{"compound": "(010) ordered Zr0.6Ti0.4N surface", "space_group": "Immm", "system": "slab thickness = 6.7 Å", "method": "r²SCAN", "work function φ [eV]": 2.27}
{"compound": "(11-20) BaPdGe2 surface", "space_group": "R-3m", "system": "slab thickness = 6.4 Å", "method": "HSE03+SOC", "calculated band gap Eg [eV]": 0.00}
{"compound": "Mg4Zn4S5Te3", "space_group": "P3m1", "system": "As substituting for Te (site 3 of 3), 1 in 9", "method": "GGA-PBEsol", "ΔE_sub [eV]": 0.97}
{"compound": "(101) Zr2BiO2 surface", "space_group": "I4/mmm", "system": "slab thickness = 10.6 Å", "method": "LDA", "calculated band gap Eg [eV]": 0.00}
{"compound": "TaNb2W6Al3", "space_group": "Immm", "method": "GGA-PBEsol", "V/N [A^3/atom]": 15.8}
{"compound": "La2Pd6B", "space_group": "R-3m", "system": "(0001) surface, 5.1 Å film", "method": "r²SCAN", "average nearest-neighbor distance [Å]": 2.313, "film thickness (nucleus to nucleus) [Å]": 2.881, "separation of the closest pair of atoms [Å]": 2.129}
{"compound": "K4Mg4As2BiSb", "space_group": "I4mm", "method": "r²SCAN", "formation energy from the elements [eV/atom]": -0.75}
{"compound": "CaMg6Y", "space_group": "P4/mmm", "method": "r²SCAN", "unit-cell edge length a [Å]": 6.686, "cell length c [Å]": 4.672}
{"compound": "(100) ScAuAg surface", "space_group": "P4/nmm", "system": "slab thickness = 5.3 Å", "method": "r²SCAN", "average nearest-neighbor distance [Å]": 2.773, "film thickness (nucleus to nucleus) [Å]": 3.448, "separation of the closest pair of atoms [Å]": 2.735}
{"compound": "CV2", "space_group": "P-3m1", "system": "Ge substituting for C, 1 in 9", "method": "PBEsol+DMFT", "largest lasting magnetic moment of any d shell in the paramagnetic regime [μ_B]": 0.137, "maximum instantaneous local moment of a d shell [μ_B]": 1.798}
{"compound": "MgRh2Si", "space_group": "Fm-3m", "system": "neutral point defect Va_Rh, 32-atom supercell, referenced to the pure elements", "method": "SCAN", "remark": "doubtful: it includes the strain energy of another functional's geometry", "energy of formation [eV]": 1.67}
{"compound": "Sr5InGe2", "space_group": "Fmmm", "method": "r²SCAN", "average DOS within approximately ±0.4 eV of the Fermi level [states/eV per atom]": 0.713}